First-principles data

## SrHgCd2F8 (space group Pmmm)
r2SCAN results
electron DOS mass mde: 0.51 m_e
NC (300 K): 9e+18 per cm³
energy offset of the second conduction band from the first: 3.03 eV
effective hole mass: 4.5 m_e
density of states effective mass of holes: 7.7 m_e
effective density of states for holes at T = 300 K: 5.3e+20 per cm³

## RbLa2CuS4 (space group Cmcm)
r2SCAN+rVV10 results
La quadrupolar coupling magnitude: 8.46 MHz
highest nuclear quadrupole resonance frequency of lanthanum: 1.81 MHz
electric field gradient Vzz at Cu: -1.58 ×10²¹ V/m²
copper electric field gradient (EFG) asymmetry parameter: 0.31
Cu quadrupolar coupling magnitude: 8.41 MHz
highest nuclear quadrupole resonance frequency of copper: 4.27 MHz

## Tb3Ir2Ge3 (space group Cmcm)
r2SCAN results
interband ε2 at 0.5 eV: 42
interband ε2 at 0.75 eV: 39
interband ε2 at 1 eV: 22
interband ε2 at 1.25 eV: 21
interband ε2 at 1.5 eV: 18
interband ε2 at 2 eV: 14

## KPb2F5 (space group Cmcm)
r2SCAN results
volume: 23.3 A^3/atom

## K3CeAc2Se6 (space group C2/m)
r2SCAN+rVV10 results
K 3p PDOS per atom integrated over occupied states: 6.0
centroid of the occupied K 3p PDOS (E_VBM = 0): -14.20 eV
Ce 5d PDOS per atom integrated over occupied states: 1.7
Ce 4f PDOS per atom integrated over occupied states: 1.2
centroid of the occupied Ce 4f PDOS (E_VBM = 0): -0.21 eV
Ac 6d PDOS per atom integrated over occupied states: 1.8

## Cd3Bi2Br2 (space group P-1)
r2SCAN+rVV10 results
electric field gradient Vzz at Bi: 41.8 ×10²¹ V/m²
bismuth electric field gradient (EFG) asymmetry parameter: 0.95
Bi quadrupolar coupling magnitude: 427 MHz
highest nuclear quadrupole resonance frequency of bismuth: 65.7 MHz
electric field gradient Vzz at Br: -19.2 ×10²¹ V/m²
bromine electric field gradient (EFG) asymmetry parameter: 0.43

## Ca3Pd2Sn7 (space group Cmmm)
r2SCAN results
Ca 3d partial density of states at the Fermi level per eV per Ca atom: 0.29
Pd 4d partial density of states at the Fermi level per eV per Pd atom: 0.20
Sn 5s partial density of states at the Fermi level per eV per Sn atom: 0.077
Sn 5p partial density of states at the Fermi level per eV per Sn atom: 0.40

## TiGeTe4 (space group Cmc21)
r2SCAN+SOC results
spin splitting of the valence band: 31 meV
spin-splitting coefficient αVB: 0.73 eV Å
energy separation of the spin-split conduction bands: 5 meV

## NaTl2GdF6 (space group I4/m)
HSE06 results
calculated lowest direct bandgap: 5.34 eV
calculated band gap with SOC: 5.11 eV

## LaMg4Ag2 (space group Cmmm)
r2SCAN results
interband ε2 at 3 eV: 9.1
interband ε2 at 5 eV: 2.5

## K2MnNb6Cl18 (space group R-3)
r2SCAN+U shifted to the HSE06 gap results
n∞: 2.52
high-frequency relative permittivity: 6.35
589 nm refractive index: 2.00
zero-frequency electronic birefringence Δn(0): 0.009
Δn at 589 nm: 0.131
photon energy at which the direct absorption coefficient reaches 1 μm⁻¹: 1.57 eV

## KLiZrCl6 (space group P-31c)
HSE06 results
calculated lowest direct bandgap: 5.16 eV
calculated band gap with SOC: 5.12 eV